Computed values

a-SiO2 (4.1 OH/nm²), band of the bend of OH bonded to Si (the lower in wavenumber of 2 such; 2 modes per cell) at the reacting site before the step O-H* + O-HfBr3* → (O)2HfBr2* + HBr (earlier: HfBr4 binds at O-H and loses Br as HBr), cell area 1.5 nm² by rev-vdW-DF2 (remark: such values missed their lab check in r2SCAN+rVV10; one small patch, and a learned potential made the glass) => intensity-weighted ⟨ν̃_harm⟩ 853 1/cm
m-HfO2, H interstitial adjacent to a Ti substitutional on Hf (H_i–Ti_Hf), charge 0, C1 symmetry, local vibrational mode: the 2nd highest of 3, a bend or wag of H across its bond to O by PBEsol at r²SCAN's lattice => harmonic frequency ω 944 1/cm
ZrO2(001) (monoclinic, hydroxylated, 7.5 bridging OH/nm²), gain peak (mostly the O-H stretch of hydrogen-bonded OH bonded to two Zr; the lower in wavenumber of 2 such) in the infrared difference spectrum (after less before, reacting groups only, field normal to the surface, 20 cm-1 line width) of the step O-H* + MoO2Cl2 → O-MoO2Cl* + HCl, cell area 1.1 nm² by r²SCAN+rVV10 (remark: such values missed their lab check in r2SCAN+rVV10; the product may have lower forms) => harmonic frequency ω 3196 1/cm
amorphous Si3N4 with 4.3 NH2 and 4.3 NH per nm², band of the rock of CH3 bonded to N (the 4th highest in wavenumber of 4 such; 5 modes per cell) at the reacting site after the step N-H* + Hf(NMe2)4 → N-Hf(NMe2)3* + HNMe2, 1.2 nm² cell by r²SCAN+rVV10 (remark: such values missed their lab check in r2SCAN+rVV10; one small patch, and a learned potential made the glass; the product may have lower forms) => intensity-weighted ⟨ν̃_harm⟩ 1093 1/cm, harmonic frequency with H replaced by D 836 1/cm
4H-SiC in P6_3mc, No. 186, Si antisite on the C site adjacent to a S substitutional on C (Si_C–S_C), 4H polytype, charge +2, C1 symmetry, local vibrational mode: the highest of 3, in a phonon gap by HSE06 at r²SCAN's lattice (remark: its lab check passed, but had no case like this) => harmonic frequency ω 691 1/cm
non-crystalline Al2O3 with fluorine at an areal density of 7.2 atoms/nm², band of the antisymmetric Al-F stretch of F bonded to two Al (one mode per cell), cell area 1.1 nm² by DFT (PBEsol) (remark: such values missed their lab check in r2SCAN+rVV10; one small patch, and a learned potential made the glass; less sure, as it couples to atoms that were held) => harmonic frequency ω 561 1/cm
Ru(0001) with 0.25 ML of O in hcp hollows, (2×2), band of the C-C stretch of CH bonded to two C and Ru (mixed with the bend of CH bonded to two C and Ru; the highest in wavenumber of 3 such; 3 modes per cell) at the reacting site after the step RuCp2 → C10H9Ru* + H* (RuCp2 dissociates at a C-H bond of a ring), cell area 1.0 nm² by rev-vdW-DF2 (remark: such values missed their lab check in r2SCAN+rVV10; the product may have lower forms) => intensity-weighted ⟨ν̃_harm⟩ 1353 1/cm
zinc blende GaAs, As vacancy defect adjacent to a C substitutional on As (Vac_As–C_As), charge 0, C1 symmetry, local vibrational mode: the 2nd highest of 3 by PBEsol at r²SCAN's lattice => harmonic frequency calculated in the 64-atom host supercell with one k-point 560 1/cm
a-InGaZnO4 (6.9 OH/nm²), band of the antisymmetric deformation of CH3 bonded to C (4 modes per cell) at the reacting site after the step O-AlMe(OiPr)* + H2O → O-Al(OH)(OiPr)* + CH4 (earlier: AlMe2(OiPr) monomer binds at O-H and loses Me as CH4), cell area 1.2 nm² by DFT (PBEsol) (remark: such values missed their lab check in r2SCAN+rVV10; one small patch, and a learned potential made the glass; the product may have lower forms) => intensity-weighted ⟨ν̃_harm⟩ 1422 1/cm
otherwise H-saturated 2×1 Si0.5Ge0.5(001) surface, band of the antisymmetric deformation of GeH3 bonded to Si (4 modes per cell) at the reacting site after the step Ge2H6(g) → GeH3* + GeH3* (at the two atoms of one dimer (bare Si and bare Si)), cell area 2.5 nm² by r²SCAN+rVV10 (remark: the product may have lower forms) => intensity-weighted ⟨ν̃_harm⟩ 879 1/cm, harmonic frequency with H replaced by D 624 1/cm
otherwise hydrogen-terminated Si(110) surface, band of the rock of GeH3 bonded to Si (mixed with the motion of the slab's own bonds; 4 modes per cell) at the reacting site after the step Ge2H6(g) → GeH3* + GeH3* (at two top atoms that face each other across a trough (bare Si and bare Si)), cell area 1.3 nm² by DFT (PBEsol) (remark: the product may have lower forms; less sure, as it couples to atoms that were held) => intensity-weighted ⟨ν̃_harm⟩ 455 1/cm
clean Mo(110), band of the C-H stretch of CH3 bonded to Al and Mo (the higher in wavenumber of 2 such; one mode per cell) at the reacting site after the step AlMe3 → AlMe2* + Me*, cell area 1.1 nm² by rev-vdW-DF2 (remark: such values missed their lab check in r2SCAN+rVV10; the product may have lower forms) => harmonic frequency ω 2930 1/cm